According to rev-vdW-DF2, the band of the Hf-N stretch of N bonded to two C and Hf (mixed with the rock of CH3 bonded to C; skeletal bend at N bonded to two C and Hf; 2 modes per cell) at the reacting site after the step Hf(NEtMe)4 → Hf(NEtMe)3* + NEtMe* on pristine Si(100) in the p(2×2) asymmetric-dimer structure (1.2 nm² cell) (remark: the product may have lower forms) has a mean bond distance of the stretching bonds of 2.012 Å.
At the GGA-PBEsol level, the band of the O-H stretch of OH bonded to Ru and Si (one mode per cell) at the reacting site after the step O-H* + Ru(EtCp)(dmpd) → O-Ru(EtCp)* + Hdmpd (dmpd = 2,4-dimethylpentadienyl) on hydroxylated α-cristobalite SiO2(101) (single silanols, 4.9 OH/nm²) (1.6 nm² cell) (remark: the product may have lower forms) shows a mean bond distance of the stretching bonds of 0.973 Å.
At the r²SCAN+rVV10 level, the band of the C-H stretch of CH3 bonded to N (mixed with the antisymmetric C-H stretch of CH3 bonded to N; the 2nd highest in wavenumber of 3 such; one mode per cell) at the reacting site after the step N-H* + Hf(NMe2)4 → N-Hf(NMe2)3* + HNMe2 on AlN(10-10) passivated with one NH2 group on every outermost Al and one H atom on every outermost N (0.9 nm² cell) (remark: the product may have lower forms) shows a mean bond distance of the stretching bonds of 1.102 Å.
At the rev-vdW-DF2 level, the band of the symmetric N-H stretch of weakly hydrogen-bonded NH2 bonded to Si (5 modes per cell) at the reacting site before the step Mo(CO)6 → Mo(CO)5* + CO on β-Si3N4(0001) with 6.0 NH2/nm² and 6.0 NH/nm² (1.5 nm² cell) shows a mean bond distance of the stretching bonds of 1.021 Å.
At the r²SCAN+rVV10 level, the band of the Mo-O stretch of O bonded to Ge and Mo (mixed with the Ge-O stretch of O bonded to Ge and Mo; one mode per cell) at the reacting site after the step O-H* + MoO2Cl2 → O-MoO2Cl* + HCl on Ge(100)-(2×1) with coadsorbed OH and H (one pair per dimer, all OH along one edge of the dimer row) (1.3 nm² cell) (remark: the product may have lower forms) shows a mean bond distance of the stretching bonds of 1.848 Å, a longitudinal interatomic force constant (Cartesian IFC) of the bond of 22.0 eV/Å² and a weight of the assigned motion in the band of 65 %.
According to r²SCAN+rVV10, the band of the symmetric C-H stretch of CH3 bonded to Si (3 modes per cell) at the reacting site after the step O-H* + SiMe3(NMe2) → O-SiMe3* + HNMe2 on hydroxylated MgO(111), with 13.1 bridging OH per nm² (0.9 nm² cell) (remark: the product may have lower forms) has a mean bond distance of the stretching bonds of 1.096 Å and a longitudinal interatomic force constant (Cartesian IFC) of the bond of 29.6 eV/Å².
According to rev-vdW-DF2, the band of the symmetric C-H stretch of CH3 bonded to C (one mode per cell) at the reacting site after the step OH* + EtSH → SEt* + H2O on hydroxylated monoclinic HfO2(-111) with terminal and bridging OH densities of 2.3 and 2.3 nm⁻² respectively (1.3 nm² cell) (remark: the product may have lower forms) has a mean bond distance of the stretching bonds of 1.103 Å.
At the r²SCAN+rVV10 level, the band of the O-H stretch of OH bonded to two Al (one mode per cell) at the reacting site after the step O-H* + Hf(MeCp)2Me(OMe) → O-Hf(MeCp)2(OMe)* + CH4 on OH-terminated α-Al2O3(0001) with 15.3 bridging OH nm⁻² (1.4 nm² cell) (remark: the product may have lower forms) shows a mean bond distance of the stretching bonds of 0.961 Å and a longitudinal interatomic force constant (Cartesian IFC) of the bond of 48.8 eV/Å².